{"formula": "Ru(0001) with 8.9 O per nm² on its terrace", "case": "etch step *RuO3 + *O → RuO4(g) (the Ru is an adatom, and takes O from the terrace), 1.01 nm² cell", "xc": "transition-state theory on RPBE//r2SCAN+rVV10", "remark": "not checked against measurements; a higher saddle may lie on the way; a lower path may exist; the products lie above the transition state", "log10 of the rate constant for crossing the barrier (in s⁻¹) at 25 °C": -5.8, "log10 of the rate constant for crossing the barrier (in s⁻¹) at 250 °C": 2.2, "log10 of the rate constant for crossing the barrier (in s⁻¹) at 600 °C": 6.5}
{"formula": "H-covered Si(001)-2×1, with its top two layers of Ge", "case": "reaction H* + H* → H2(g) (recombinative desorption) at the two atoms of one dimer (Ge-H and Ge-H), 2.36 nm² supercell", "xc": "transition-state theory on HSE06-D3(BJ)//r2SCAN+rVV10", "remark": "r2SCAN+rVV10 missed its lab check on barriers; a higher saddle may lie on the way; a lower path may exist; other bonds change too; the surface rearranged as it relaxed", "log10 of the rate constant in s⁻¹ at 400 °C": -2.8, "log10 of the rate constant in s⁻¹ at 600 °C": 1.0, "log10 of the rate constant in s⁻¹ at 800 °C": 3.4, "log10 of the rate constant in s⁻¹ at 1000 °C": 5.0}
{"formula": "hydroxylated (0001) surface of α-Al2O3 with a bridging OH density of 15.3 nm⁻²", "case": "reaction O-H* + MoCl5 → O-MoCl4* + HCl (first ligand exchange), 1.37 nm² supercell", "xc": "transition-state theory on rev-vdW-DF2//r2SCAN+rVV10", "remark": "r2SCAN+rVV10 missed its lab check on barriers", "common logarithm of the rate constant in s⁻¹ for going from an intermediate over the barrier at 100 °C": 7.1, "common logarithm of the rate constant in s⁻¹ for going from an intermediate over the barrier at 200 °C": 8.5, "common logarithm of the rate constant in s⁻¹ for going from an intermediate over the barrier at 300 °C": 9.4, "common logarithm of the rate constant in s⁻¹ for going from an intermediate over the barrier at 400 °C": 10.0}
{"formula": "H-precovered Si0.25Ge0.75(001)-(2×1), reaction site excepted", "case": "reaction Cl* + H* → HCl(g) (recombinative desorption) at the two atoms of one dimer (Si-Cl and Si-H), 2.51 nm² supercell", "xc": "transition-state theory on HSE06-D3(BJ)//r2SCAN+rVV10 with a ωB97M-V cluster correction", "remark": "r2SCAN+rVV10 missed its lab check on barriers; one random arrangement of the alloy; the products lie above the transition state", "log10 of the rate constant in s⁻¹ at 300 °C": -10.9, "log10 of the rate constant in s⁻¹ at 400 °C": -7.2, "log10 of the rate constant in s⁻¹ at 500 °C": -4.5}
{"formula": "Pt(111) surface, no adsorbates or surface termination groups", "case": "reaction Ru(dmbd)(CO)3 → Ru(dmbd)(CO)2* + CO* (dissociative adsorption; dmbd = 2,3-dimethylbutadiene), 1.07 nm² supercell", "xc": "transition-state theory on rev-vdW-DF2//r2SCAN+rVV10", "remark": "r2SCAN+rVV10 missed its lab check on barriers; its electronic state is in doubt", "log k (base 10, s⁻¹) referenced to the adsorbed state, T = 100 °C": 11.2, "log k (base 10, s⁻¹) referenced to the adsorbed state, T = 200 °C": 11.6, "log k (base 10, s⁻¹) referenced to the adsorbed state, T = 300 °C": 11.8, "log k (base 10, s⁻¹) referenced to the adsorbed state, T = 400 °C": 12.0}
{"formula": "bare Si(001)-(2×1) surface, biaxial strain +3.0%", "case": "reaction Ga (adatom) + Si (top layer) → Ga (top layer) + Si (adatom) (an adatom's exchange into the top layer), 2.51 nm² supercell", "xc": "transition-state theory on rev-vdW-DF2//r2SCAN+rVV10", "remark": "not checked against measurements; a bare dimer is flat rather than buckled in some state; on this stretched face a flat dimer may be lower", "log10 of the rate constant in s⁻¹ at 400 °C": 1.6, "log10 of the rate constant in s⁻¹ at 600 °C": 4.1, "log10 of the rate constant in s⁻¹ at 800 °C": 5.7, "log10 of the rate constant in s⁻¹ at 1000 °C": 6.8}
{"formula": "hydroxylated α-cristobalite SiO2(101) with 4.9 single silanols per nm²", "case": "reaction O-Hf(NEtMe)(OH)2* + H2O → O-Hf(OH)3* + HNEtMe (co-reactant's ligand exchange; following O-H* + Hf(NEtMe)4 → O-Hf(NEtMe)3* + HNEtMe and then O-Hf(NEtMe)3* + H2O → O-Hf(NEtMe)2(OH)* + HNEtMe and then O-Hf(NEtMe)2(OH)* + H2O → O-Hf(NEtMe)(OH)2* + HNEtMe; the grafted Hf is bonded to one O and one OH of the surface), 1.63 nm² supercell", "xc": "transition-state theory on rev-vdW-DF2//r2SCAN+rVV10", "remark": "r2SCAN+rVV10 missed its lab check on barriers", "log k (base 10, s⁻¹) referenced to the adsorbed state, T = 100 °C": 11.6, "log k (base 10, s⁻¹) referenced to the adsorbed state, T = 200 °C": 11.7, "log k (base 10, s⁻¹) referenced to the adsorbed state, T = 300 °C": 11.8, "log k (base 10, s⁻¹) referenced to the adsorbed state, T = 400 °C": 11.8}
{"formula": "Si(111), with one H on each top Si atom", "case": "etch step (*Si)SiF3 + HF(g) + HF(g) → *SiH + HF(g) + SiF4(g) (HF breaking the last Si-Si back bond, with a second HF as the proton's relay; once the site has reacted with 2 HF), 1.15 nm² cell", "xc": "transition-state theory on RPBE//r2SCAN+rVV10", "remark": "r2SCAN+rVV10 missed its lab check on barriers", "common logarithm of the elementary-step rate constant in s⁻¹ at 25 °C, referenced to the adsorbed state": -19.7}
{"formula": "clean Si0.75Ge0.25(001)-2×1", "case": "reaction AsH3(g) → AsH2* + H* (dissociative adsorption) at the two atoms of one dimer (bare Si and bare Si), 2.41 nm² cell", "xc": "transition-state theory on rev-vdW-DF2//r2SCAN+rVV10", "remark": "r2SCAN+rVV10 missed its lab check on barriers; one random arrangement of the alloy", "log k (base 10, s⁻¹) referenced to the adsorbed state, T = 800 °C": 10.1, "log k (base 10, s⁻¹) referenced to the adsorbed state, T = 1000 °C": 10.5}
{"formula": "hydrogen-passivated germanium (001) 2×1 surface at −3.0% strain parallel to the surface", "case": "reaction H* + H* → H2(g) (recombinative desorption; both atoms leave one Ge atom) with both atoms from the first of two neighbouring top atoms that aren't dimerised (GeH-H and GeH-H), 2.41 nm² supercell", "xc": "transition-state theory on rev-vdW-DF2//r2SCAN+rVV10", "remark": "r2SCAN+rVV10 missed its lab check on barriers", "log10 of the rate constant in s⁻¹ at 300 °C": 1.3, "log10 of the rate constant in s⁻¹ at 400 °C": 3.1, "log10 of the rate constant in s⁻¹ at 500 °C": 4.5}
{"formula": "hexagonal wurtzite ZnO(0001) surface hydroxylated with 5.6 bridge-bonded OH per nm²", "case": "reaction O-H* + O-ZnEt* → (O)2Zn* + C2H6 (later ligand exchange; following O-H* + ZnEt2 → O-ZnEt* + C2H6; the grafted Zn is bonded to one O and one OH of the surface), 1.08 nm² supercell", "xc": "transition-state theory on RPBE//r2SCAN+rVV10", "remark": "r2SCAN+rVV10 missed its lab check on barriers; may be largely strain; the polar slab has an unscreened field", "log10 of the rate constant in s⁻¹ at 100 °C": -5.5, "log10 of the rate constant in s⁻¹ at 200 °C": -1.8, "log10 of the rate constant in s⁻¹ at 300 °C": 0.6, "log10 of the rate constant in s⁻¹ at 400 °C": 2.3}
{"formula": "NH2/NH-terminated β-Si3N4(0001) (6.0 NH2 nm⁻², 6.0 NH nm⁻²)", "case": "reaction N-H* + Mo(NtBu)2(NMe2)2 → N-Mo(NtBu)2(NMe2)* + HNMe2 (first ligand exchange), 1.50 nm² supercell", "xc": "transition-state theory on rev-vdW-DF2//r2SCAN+rVV10", "remark": "r2SCAN+rVV10 missed its lab check on barriers", "log k (base 10, s⁻¹) referenced to the adsorbed state, T = 100 °C": 0.9, "log k (base 10, s⁻¹) referenced to the adsorbed state, T = 200 °C": 3.2, "log k (base 10, s⁻¹) referenced to the adsorbed state, T = 300 °C": 4.8, "log k (base 10, s⁻¹) referenced to the adsorbed state, T = 400 °C": 5.9}